Simulation summary

Σ7 (321)[-111] symmetric tilt grain boundary in bcc W, elongated perpendicular to the interface at 0 K, in-plane lattice constrained, 60-site bicrystal, least width 5.5 Å, interfaces separated by 13 Å, 450 eV cutoff / r2SCAN (remark: not checked against measurements; usually a few % past an instability) / ideal tensile strength (the highest normal stress) 33.0 GPa
InP [F-43m], in tension along [211], other stresses relaxed / PBEsol (remark: the same calculation in r2SCAN missed its lab check) / ideal tensile strength (first peak of the true stress) 12.5 GPa